First-principles data

the gas-phase reaction Lu(OEt)3 → LuH(OEt)2 + MeCHO by ωB97M-V//PBE0-D3(BJ) (remark: not checked against measurements) -> heat of reaction at 298 K (ΔH, negative if exothermic) 224.7 kJ mol⁻¹, ΔG<sub>r</sub> at 298 K and 1 bar 177 kJ mol⁻¹, ΔG<sub>r</sub> at 500 K and 1 bar 142 kJ mol⁻¹, ΔG<sub>r</sub> at 700 K and 1 bar 106 kJ mol⁻¹
indium zinc oxide (amorphous, 5 In per 1 Zn), H atom (of a hydroxyl; nearest O at 0.987 and 1.83 Å; its O has In at 2.25 Å (which has 6 O), In at 2.25 Å (6 O), In at 2.45 Å (5 O)) at an O vacancy holding two H (charge +2; as one H on metal and a hydroxyl; the missing O was bonded to 3 In; nearest metals In at 2.1 Å, In at 2.1 Å, In at 2.3 Å, In at 3.4 Å and In at 3.6 Å) by r2SCAN (remark: such values missed their lab check, which had only other elements; a learned potential made the glass; includes a lasting rearrangement of the glass) -> ²H NMR quadrupolar coupling parameter C_Q 0.232 MHz, EFG asymmetry parameter η 0.08